silver subfluoride (Ag2F) (space group P-3m1) was studied in DFT (r2SCAN), where its density of electronic states g(E) within roughly 0.4 eV on either side of the Fermi level equals 0.103 states/eV per atom.
Within DFT (PBE), ordered Zr<sub>0.5</sub>Ti<sub>0.5</sub>Si (space group #26) is found to have a density of electronic states g(E) within roughly 0.4 eV on either side of the Fermi level of 0.393 states/eV per atom.
Within rev-vdW-DF2, a Cl substitutional on N (Cl<sub>N</sub>) in WHfN<sub>2</sub> (space group #187) (sublattice concentration 1/18) is found to have a density of electronic states g(E) within roughly 0.4 eV on either side of the Fermi level of 0.271 states/eV per atom.
Fe (elemental iron) (space group #63) was studied in DFT (PBE) (remark: doubtful), where its density of electronic states g(E) within roughly 0.4 eV on either side of the Fermi level equals 1.248 states/eV per atom.
Within DFT (PBEsol), Ga<sub>3</sub>AlN<sub>2</sub>P<sub>2</sub> (space group #156) (ε<sub>biaxial</sub> = +2.4%, strain plane (0001)) is found to have a density of electronic states g(E) within roughly 0.4 eV on either side of the Fermi level of 0.071 states/eV per atom.
SrPd5 (space group P6/mmm) was studied in DFT (PBEsol), where its density of electronic states g(E) within roughly 0.4 eV on either side of the Fermi level equals 0.838 states/eV per atom.
Within GFN1-xTB (tight binding), a B substitutional on C (B<sub>C</sub>) in Si<sub>3</sub>CGe<sub>2</sub> (space group #119) (sublattice concentration 1/5) is found to have a density of electronic states g(E) within roughly 0.4 eV on either side of the Fermi level of 0.179 states/eV per atom.
MoSnS<sub>4</sub> (space group #59) was studied in optB88-vdW, where its density of electronic states g(E) within roughly 0.4 eV on either side of the Fermi level equals 0.364 states/eV per atom.
Within DFT (LDA), Al<sub>6</sub>Tl<sub>6</sub>Mg<sub>17</sub> (space group #5) (remark: doubtful) is found to have a density of electronic states g(E) within roughly 0.4 eV on either side of the Fermi level of 0.344 states/eV per atom.
Within DFT (r2SCAN), a neutral La vacancy (V<sub>La</sub>) in NiLaBN (space group #129) (32 atoms per supercell) is found to have a density of electronic states g(E) within roughly 0.4 eV on either side of the Fermi level of 0.352 states/eV per atom.
Within rev-vdW-DF2, a neutral Pd vacancy (V<sub>Pd</sub>) in cubic palladium diselenide (24 atoms per supercell) is found to have a density of electronic states g(E) within roughly 0.4 eV on either side of the Fermi level of 0.571 states/eV per atom.
MoNbTa<sub>2</sub>Ti<sub>4</sub>C<sub>8</sub> (space group #6) was studied in WC, where its density of electronic states g(E) within roughly 0.4 eV on either side of the Fermi level equals 0.329 states/eV per atom.
Within DFT (PBEsol), a neutral V vacancy in VNiSi (space group F-43m) (24-atom cell) (remark: doubtful) is found to have a density of electronic states g(E) within roughly 0.4 eV on either side of the Fermi level of 0.650 states/eV per atom and a spin polarization near the Fermi level of 26.78 %.
NiCuAl2 (space group P4/mmm) was studied in DFT (r2SCAN), where its density of electronic states g(E) within roughly 0.4 eV on either side of the Fermi level equals 0.227 states/eV per atom.
Within DFT (r2SCAN), a neutral Sn vacancy (next to 2 Ge and 2 Sn) in Sn3Ge8C (space group Pm) (24-atom cell) is found to have a density of electronic states g(E) within roughly 0.4 eV on either side of the Fermi level of 0.220 states/eV per atom.
Within DFT (LDA), Ta substituting for Nb in Zr2NbC2N (space group P-3m1) (1 in 4) is found to have a density of electronic states g(E) within roughly 0.4 eV on either side of the Fermi level of 0.268 states/eV per atom.